Computed values

compound	space group	system	theory	remark	result
thermal ALD of Rh on Rh(111) from Rh(C2H4)2(acac), then H2O	-	doses: 10 Pa for 2 s then 100 Pa for 10 s, with 5 s purges, acac: acetylacetonate	a mean-field microkinetic model on r2SCAN+rVV10//rev-vdW-DF2 (worse than guessing on published processes)	this model missed its lab check; the model has no sink for the precursor's carbon, so any that stays limits growth; the slab's lower magnetic state isn't used; no growth of Rh, with solid C favoured; that may be false, as this functional puts deposition too far uphill; not yet steady	net number of Rh atoms deposited per unit area per cycle at 100 °C 0.00 atoms/nm²
gas-phase dissociation In(EtCp)Me2 → InMe2 + EtCp	-	-	ωB97M-V//ωB97X-D3(BJ)	not checked against measurements	BDE(0 K) 2.54 eV
2H-WS2	P63/mmc	C on S's site next to a vacancy of W, 2H polytype, at the measured lattice, charge 0	DFT-r2SCAN	such values missed their lab check, which had only other elements	W 4f XPS binding energy shift from the pristine host (initial-state approximation, one atom 3.1 Å away from the defect center) -0.06 eV; W 4f XPS binding energy shift from the pristine host (initial-state approximation, one atom 3.2 Å away from the defect center) -0.09 eV; W 4f XPS binding energy shift from the pristine host (initial-state approximation, one atom 3.4 Å away from the defect center) 0.22 eV; W 4f XPS binding energy shift from the pristine host (initial-state approximation, one atom 3.5 Å away from the defect center) 0.19 eV; S 2p XPS binding energy shift from the pristine host (initial-state approximation, one atom 3.5 Å away from the defect center) -0.01 eV; S 2p XPS binding energy shift from the pristine host (initial-state approximation, one atom 3.7 Å away from the defect center) -0.01 eV
a free-standing (001) film of 6 cation layers cut from polar orthorhombic (Pca21) HfO2	-	polar axis c, 1×2 cell, with 1 × (F⁻ added on the positive face and O replaced by F on the negative face) per 52 Å² cell	PBEsol on r2SCAN+rVV10 geometries	not checked against measurements; includes the effect of the field from its faces' net charge	excess energy normalised to surface area, averaged over both sides, taking the crystal and free HF and H₂O at 0 K as zero 1.497 J m⁻²; E_rel w.r.t. bulk monoclinic P21/c, HF(g) and H₂O(g) at 0 K 468.0 meV per cation
hydrogen interstitial (H_i) in low-density amorphous InGaZnO₄, density 4.75 g/cc	-	number of atoms: 168, sample index: 2	DD-PBE0 + transition-state theory with r2SCAN prefactors	a learned potential made the glass; the activation energy is too high, to judge by measurements	base-10 logarithm of the defect diffusivity in cm²/s at 100 °C in the +1 charge state -23.8; base-10 logarithm of the defect diffusivity in cm²/s at 200 °C in the +1 charge state -19.1; base-10 logarithm of the defect diffusivity in cm²/s at 300 °C in the +1 charge state -16.0; base-10 logarithm of the defect diffusivity in cm²/s at 400 °C in the +1 charge state -13.8
HN(CH3)2 adsorbed on Al-terminated RuAl(100)	-	-	detailed balance with unit sticking on RPBE//rev-vdW-DF2	the same calculation in rev-vdW-DF2 missed its lab check on binding energies	common logarithm of the desorption rate coefficient k_des in s⁻¹ at 200 °C 12.9; common logarithm of the desorption rate coefficient k_des in s⁻¹ at 300 °C 13.6; common logarithm of the desorption rate coefficient k_des in s⁻¹ at 400 °C 14.0
Al2O3 on In-terminated InAs(001)	-	Al atom (bonded to 5 O at 1.79 to 1.91 Å; 5.3 Å into the amorphous Al2O3 from the interface) in a stack	HSE06 ΔSCF	atoms' shifts narrowly missed their lab check; one small model of the interface; the frozen core made Al's shifts 12% off in test molecules	EB − ⟨EB⟩ for Al 2p (average taken inside the amorphous Al₂O₃) 0.08 eV
TiC	Fm-3m	randomly placed Ti vacancies, 2.9 per 100 lattice sites, or 6% of the Ti sites	r2SCAN on PBEsol geometries	-	approximate relative contribution of titanium to the PDOS at EF 53 %; approximate relative contribution of carbon to the PDOS at EF 47 %
reconstruction of the clean β-phase Ga₂O₃ (010) face, after HF adsorption (0.7 molecules nm⁻²)	-	reaction HF(g) → HF(surface, split or whole), surface unit cell of 1.37 nm²	RPBE//r2SCAN+rVV10	not checked against measurements; a rebuilt layer, which a real surface needn't reach	ΔEr averaged over coverage from 0 to this value -1.60 eV
the gas-phase dissociative ionization e⁻ + AlMe2(iPr) → AlMe2 + iPr⁺ + 2 e⁻	-	-	r2SCAN-D4//ωB97X-D3(BJ)	not checked against measurements	thermochemical reaction threshold ΔE(0 K) 10.15 eV
native oxide of Co metal (wurtzite CoO(0001) model, 5.7 bridging OH groups per nm²)	-	bis(ethylcyclopentadienyl)ruthenium adsorbed on a full inhibitor layer of acetylacetone (enol) (bound by Hacac + OH* → C5H7O2* + H2O; 2.8 per nm²), 1.40 nm² supercell, gas pressure 10 Pa	transition-state theory on HSE06-D3(BJ)//r2SCAN+rVV10	not checked against measurements; with estimated vibrations	log10 of the fractional coverage of physisorbed or chemisorbed intact molecules in equilibrium with the gas at 250 °C, not counting reactions -8.0
rutile GeO2	P42/mnm	Si on Ge's site, neutral, 1e20 defects/cm³, averaged over directions	HSE06 (partly with r2SCAN force constants) + T-matrix and Boltzmann transport	the same calculation in r2SCAN missed its lab check	κL reduction at room temperature 7.1 %; additional thermal resistivity at room temperature 1.5 m K/kW
perovskite-type SrTiO₃ with 2 Nd and 1 vacancy, both on the Sr sublattice, per 4 formula units	-	zero-stress geometry with Cm symmetry, lowest-energy atomic arrangement found, axes chosen so that apc ≤ bpc ≤ cpc	DFT (LDA)	not checked against measurements; the cell is polar, so this may be a frozen ferroelectric's response; omits the quantum motion that keeps real SrTiO3 non-polar; includes local shifts around the defects	polarization estimated from nominal ionic charges 7.6 μC cm⁻²
hydrogenated amorphous silicon carbide (a-SiC:H, 42 at.% H, Si₄₀C₄₄H₆₀ cell)	-	reaction Si-CH3 + H2 → Si-H + CH4 of one molecule with one Si-CH3 bond, at one 1.89 Å bond picked for a low transition state, with the attacked Si bonded to 3 C and 1 Si, and the leaving C to 3 H and 1 Si at angles of 107°, 107° and 119° to the bond	r2SCAN on r2SCAN+rVV10 geometries	not checked against measurements; the glass is a bond-switching model	reactant complex energy with respect to the isolated molecule and the empty glass 0.42 eV
PH₃ on clean Ti(0001)	-	coverage 0.84 per nm², reacted: split into P (on Ti) and 3 × H (on Ti), 3 P-H bonds opened	RPBE	the same calculation in r2SCAN+rVV10 missed its lab check; the slab's magnetism is unchecked	reactive chemisorption energy, gas-phase reference (negative = exothermic) -4.83 eV
Si(CH3)2 adsorbed on Cu(111)	-	-	optB88-vdW//rev-vdW-DF2	the same calculation in rev-vdW-DF2 missed its lab check	energy of formation from CH₄(g), SiH₄(g) and H₂(g) 0.21 eV